First-principles data

clean diamond(001)-2×1, neutral Si atom on C's site, 1.01 nm² cell by r²SCAN+rVV10 (remark: a structure isn't fully relaxed; its electronic state is in doubt) => Bader charge of the Si atom (in the fourth atomic layer (under a dimer row)) 3.08 e
monoclinic HfO2, Si_Hf defect by DFT-r2SCAN (remark: this charge state isn't settled) => Bader charge of the Si atom in charge state +4 3.31 e
ordered In0.25Al0.75As in P-43m, no. 215, Si_As defect, ordered alloy by DFT-r2SCAN => Bader charge of the Si atom in charge state -1 -1.88 e